Simulation summary

optB88-vdW run on NbRu2Al [Fm-3m], (110) surface, 8.7 Å film (remark: doubtful: it includes the strain energy of another functional's geometry) finished: E_surf = 2.64 J m-2
optB88-vdW run on niobium tin platinum selenide (NbSnPtSe6), 2D sheet finished: computed band gap E_g = 0.00 eV
GGA-PBEsol run on niobium tungsten molybdenum silicide (NbW2MoSi8) [Cmmm] finished: compression modulus = 216 GPa
AM05 run on MoAlB MAB phase, neutral aluminum vacancy (V_{Al}), 30-atom cell, from the pure elements (remark: doubtful: it includes the strain energy of another functional's geometry) finished: formation enthalpy = 1.64 eV
B3LYP run on antifluorite dipotassium selenide finished: computed band gap E_g = 3.36 eV
GGA-PBE run on yttrium aluminum nitride (YAl2N3) [Pmmm] finished: atomic volume = 10.9 Å^3/atom
GGA-PBEsol run on ordered Ge0.375Si0.625 [R3m], neutral germanium vacancy (V_{Ge}) (site 2 of 3), 32-atom cell finished: computed highest occupied to lowest unoccupied eigenvalue gap = 0.000 eV
LDA run on Al2CTe (11-20) surface [R3m], 7.2 Å film finished: ionisation energy = 4.70 eV